First-principles data

[harmonic transition-state theory on RPBE//rev-vdW-DF2] *Al(C2H5)3 decomposition to *Al(C2H5)2 + *C2H5 over the Al-terminated (110) facet of Al3Ta already covered by 5.0 I adatoms per nm², slab cell with a surface area of 1.4 nm² (remark: the saddle has no imaginary mode on a rigid slab; any barrier to entering the layer is left out; may be too fast, as any rise to the separated fragments isn't counted): log10 of the reactive sticking coefficient at 300 °C, neglecting site blocking by the layer = -16.2
[harmonic transition-state theory on r2SCAN+rVV10//rev-vdW-DF2] CH3CH2OH* → CH3CH2O* + H* on Ru(0001) precovered with 2.9 PF3/nm², slab cell with a surface area of 1.02 nm² (remark: the same calculation in rev-vdW-DF2 missed its lab check on clean surfaces' barriers; any barrier to entering the layer is left out): log10 of the reactive sticking coefficient at 300 °C, neglecting site blocking by the layer = -0.2
[harmonic transition-state theory on optB88-vdW//rev-vdW-DF2] the reaction (CH3)3CNH2* → CH3C(CH2)(CH3)NH2* + H* on Ir(111) precovered with 6.8 Cl per nm², 1.03 nm² cell (remark: the same calculation in rev-vdW-DF2 missed its lab check on clean surfaces' barriers; any barrier to entering the layer is left out; may be too fast, as any rise to the separated fragments isn't counted): log10 of the reactive sticking coefficient at 300 °C, neglecting site blocking by the layer = 0.0
[harmonic transition-state theory on RPBE//rev-vdW-DF2] reaction ScCp2Cl* → Sc(cyclo[CCHCHCHCH])CpCl* + H* on Al/Sc-terminated Al3Sc(111) precovered with 6.9 CH3 per nm², slab cell with a surface area of 2.03 nm² (remark: the barrier may be far too high, as the path may not begin at the reactant's lowest pose; the surface itself rearranges; the layer rearranges into a higher form than its reference, and a lower one may exist; may be too fast, as any rise to the separated fragments isn't counted): log10 of the reactive sticking coefficient at 300 °C, neglecting site blocking by the layer = -28.6
[harmonic transition-state theory on RPBE//rev-vdW-DF2] decomposition of *SiH(CH3)3 to *SiH(CH3)2 and *CH3 on N(CH3)2-modified Mo(110) (N(CH3)2 coverage 4.5 nm⁻²), slab cell with a surface area of 1.12 nm² (remark: the layer rearranges into a higher form than its reference, and a lower one may exist; the barrier may be too low, as DFT didn't follow the whole path; may be too fast, as any rise to the separated fragments isn't counted): log10 of the reactive sticking coefficient at 300 °C, neglecting site blocking by the layer = -30.3
[harmonic transition-state theory on optB88-vdW//rev-vdW-DF2] the reaction SiH3N(CH3)2* → N(CH3)2* + SiH3* on Si-terminated tetragonal MoSi2(112) precovered with 8.1 Cl per nm², 1.24 nm² cell (remark: the same calculation in rev-vdW-DF2 missed its lab check on clean surfaces' barriers; the layer has a lower arrangement that the search missed; the surface itself rearranges; the layer rearranges into a higher form than its reference, and a lower one may exist; may include a further rebuilding of the surface; may be too fast, as any rise to the separated fragments isn't counted): log10 of the reactive sticking coefficient at 300 °C, neglecting site blocking by the layer = -30.7
[harmonic transition-state theory on RPBE//rev-vdW-DF2] reaction RuCp2* → Ru(cyclo[CCHCHCHCH])(Cp)* + H* on Al-terminated RuAl(100) precovered with 2.5 (Cp) per nm², slab cell with a surface area of 1.61 nm² (remark: the saddle has no imaginary mode on a rigid slab; the barrier may be too low, as DFT didn't follow the whole path; DFT didn't follow the whole path; may be too fast, as any rise to the separated fragments isn't counted): log10 of the reactive sticking coefficient at 300 °C, neglecting site blocking by the layer = -31.1
[harmonic transition-state theory on optB88-vdW//rev-vdW-DF2] the reaction Pt(CH2CHCH2)2* → Pt(CH2CHCH2)* + CH2CHCH2* on Si-terminated PtSi(011) (axes b < a < c) precovered with 15.8 Si per nm², 1.58 nm² cell (remark: the same calculation in rev-vdW-DF2 missed its lab check on clean surfaces' barriers; the barrier may be far too high, as the path may not begin at the reactant's lowest pose; the surface itself rearranges; the search may have missed a lower arrangement of the layer; may be too fast, as any rise to the separated fragments isn't counted): log10 of the fraction of gas-phase collisions with the surface that lead to reaction at 300 °C = 0.0
[harmonic transition-state theory on rev-vdW-DF2] H loss from SiH3Cl* to give SiH2Cl* and H* on the Si-terminated (10-12) facet of TaSi2 already carrying 6.5 I adatoms per nm², slab cell with a surface area of 1.53 nm² (remark: this method missed its lab check on clean surfaces' barriers; the barrier may be far too high, as the path may not begin at the reactant's lowest pose; the surface itself rearranges; the layer rearranges into a higher form than its reference, and a lower one may exist; the search may have missed a lower arrangement of the layer; getting through the layer probably has a higher barrier): log10 of the reactive sticking coefficient at 300 °C, neglecting site blocking by the layer = -10.1
[harmonic transition-state theory on optB88-vdW//rev-vdW-DF2] reaction Ni(CH2CHCH2)(Cp)* → Ni(CH2CHCH)(Cp)* + H* on Ni/Si-terminated NiSi(111) precovered with 7.8 Ni per nm², slab cell with a surface area of 1.16 nm² (remark: the same calculation in rev-vdW-DF2 missed its lab check on clean surfaces' barriers; the barrier may be far too high, as the path may not begin at the reactant's lowest pose; may be too fast, as any rise to the separated fragments isn't counted): log10 of the fraction of gas-phase collisions with the surface that lead to reaction at 300 °C = 0.0
[harmonic transition-state theory on RPBE//rev-vdW-DF2] reaction Rh(EtCp)(cod)* → Rh(cyclo[CCH2CH2CHCHCH2CH2CH])(EtCp)* + H* on Rh(211) precovered with 7.9 NH per nm², 1.78 nm² cell, cod: 1,5-cyclooctadiene (remark: any barrier to entering the layer is left out; may be too fast, as any rise to the separated fragments isn't counted): log10 of the reactive sticking coefficient at 300 °C, neglecting site blocking by the layer = -19.4
[harmonic transition-state theory on r2SCAN+rVV10//rev-vdW-DF2] reaction Ni(iPr-dad)2* → Ni(iPr-dad)* + iPr-dad* on Al/Ni-terminated NiAl(110) precovered with 0.6 iPr-dad per nm², 1.64 nm² cell, iPr-dad: 1,4-diisopropyl-1,4-diazabutadiene (remark: the same calculation in rev-vdW-DF2 missed its lab check on clean surfaces' barriers; the path may rise further; any barrier to entering the layer is left out; only an estimate, as no saddle converged; may be too fast, as any rise to the separated fragments isn't counted): log10 of the reactive sticking coefficient at 300 °C, neglecting site blocking by the layer = -3.8
[harmonic transition-state theory on rev-vdW-DF2] reaction AlCl3* → AlCl2* + Cl* on Al-terminated γ-TiAl(110) precovered with 4.4 N(CH3)2 per nm², slab cell with a surface area of 1.37 nm² (remark: this method missed its lab check on clean surfaces' barriers; the saddle has no imaginary mode on a rigid slab; the layer rearranges into a higher form than its reference, and a lower one may exist; any barrier to entering the layer is left out; may be too fast, as any rise to the separated fragments isn't counted): log10 of the reactive sticking coefficient at 300 °C, neglecting site blocking by the layer = -0.4
[harmonic transition-state theory on optB88-vdW//rev-vdW-DF2] surface reaction WO2Cl2(ad) → WOCl2(ad) + O(ad) on the Si termination of tetragonal WSi2(112) in the presence of preadsorbed Si (14.5 atoms per nm²), slab cell with a surface area of 1.24 nm² (remark: the same calculation in rev-vdW-DF2 missed its lab check on clean surfaces' barriers; the saddle has no imaginary mode on a rigid slab; the search may have missed a lower arrangement of the layer; the saddle is mainly another motion than the bond's breaking; may be too fast, as any rise to the separated fragments isn't counted): log10 of the fraction of gas-phase collisions with the surface that lead to reaction at 300 °C = 0.0
[harmonic transition-state theory on RPBE//rev-vdW-DF2] reaction Hf(CH3O)(MeCp)2(CH3)* → Hf(cyclo[C(CH2)CHCHCHCH])(CH3O)(MeCp)(CH3)* + H* on Si-terminated HfSi(210) (axes b < c < a): log10 of the fraction of gas-phase collisions with the surface that lead to reaction at 300 °C = -22.0
[harmonic transition-state theory on RPBE//rev-vdW-DF2] reaction Cu(P(CH3)3)(acac)* → Cu(acac)* + P(CH3)3* on Al-terminated θ-CuAl2(001) precovered with 2.7 CH3CH(CH2)CH3 per nm², 1.83 nm² cell, acac: acetylacetonate (remark: the saddle has no imaginary mode on a rigid slab; the surface itself rearranges; the search may have missed a lower arrangement of the layer; may be too fast, as any rise to the separated fragments isn't counted; further bonds break past the saddle): log10 of the reactive sticking coefficient at 300 °C, neglecting site blocking by the layer = -18.1
[harmonic transition-state theory on optB88-vdW//rev-vdW-DF2] H loss from Ti(CH3)Cl3* to give Ti(CH2)Cl3* and H* on the Al-terminated (110) facet of Al3Ti already carrying 10.0 Cl adatoms per nm², slab cell with a surface area of 1.4 nm² (remark: the same calculation in rev-vdW-DF2 missed its lab check on clean surfaces' barriers; the layer has a lower arrangement that the search missed; the surface itself rearranges; the layer rearranges into a higher form than its reference, and a lower one may exist; may include a further rebuilding of the surface; a lower path may have been missed; may be too fast, as any rise to the separated fragments isn't counted): log10 of the reactive sticking coefficient at 300 °C, neglecting site blocking by the layer = -19.2